Computed values

Calculations on migration of the N atom deeper into Mo at its (111) surface (the most weakly bound atom of an adsorbed layer of 9.7 N atoms/nm² (5 per cell), with the others left on the surface, from its most stable site up to 2.15 Å deep to that 2.15 to 4.3 Å deep) with BEEF-vdW + harmonic transition-state theory on rescaled rev-vdW-DF2 geometries and vibrations (remark: not checked against measurements; the layer reconstructs the surface, and other reconstructions may be lower; metastable, as a structure with one of the layer's atoms under the surface lies lower; a whole plane shifted sideways, so it may depend on the slab's size; a lower minimum on the outer side makes the barrier from there higher; the saddle leads to a state with another adatom moved) yield a decadic logarithm of the 200 °C rate coefficient in s⁻¹ of 1.3, a decadic logarithm of the 300 °C rate coefficient in s⁻¹ of 3.3 and a decadic logarithm of the 400 °C rate coefficient in s⁻¹ of 4.8.